With PBEsol, we obtain for TlCdSbBr6 (P312) a harmonic average of the effective mass of holes over crystal directions of 1.872 m0, a G_VRH of 5.34 GPa, an E_VRH of 14.41 GPa, an elastic tensor component C11 of 29.83 GPa and an elastic tensor component C12 of 17.71 GPa. With LDA, we obtain for monoclinic Li₄ZrTiO₆ (C2) (remark: doubtful) a harmonic average of the effective mass of holes over crystal directions of 1.362 m0. With PBEsol, we obtain for monoclinic BeCu₂GeS₄ (C2) (remark: doubtful: it relaxed to a cell whose proportions differ from the given one's by over 8%) a harmonic average of the effective mass of holes over crystal directions of 0.433 m0 and a median ħω of optical transitions of 4.512 eV. Calculations on In4P3As (P3m1) with PBEsol (remark: doubtful: the gap is so narrow that the bands may be inverted) yield a harmonic average of the effective mass of holes over crystal directions of 0.081 m0. Calculations on a 2D slab of monoclinic ZrPtSSe₃ (Pm) (number of layers: 3) with r²SCAN+D3(BJ)-ATM (remark: doubtful) yield a harmonic average of the effective mass of holes over crystal directions of 0.664 m0. With SCAN, we obtain for Ba2In2O5 (C2/m) (remark: doubtful) a harmonic average of the effective mass of holes over crystal directions of 1.424 m0. With r2SCAN, we obtain for monoclinic BiSbGa₂O₆ (Cm) a harmonic average of the effective mass of holes over crystal directions of 1.212 m0. With mBJ, we obtain for triclinic Cs₄Te₃Se₃ (P1) a harmonic average of the effective mass of holes over crystal directions of 2.788 m0.